MgVCo2 [P4/mmm, tetragonal] by r2SCAN meta-GGA -> CIELAB lightness L* 80, a* 4, colour coordinate b* -2, CIELAB chroma C* 5
ThAsTe [P4/nmm, tetragonal] by r2SCAN+rVV10 -> CIELAB lightness L* 64, a* 0.00, colour coordinate b* -8, CIELAB chroma C* 8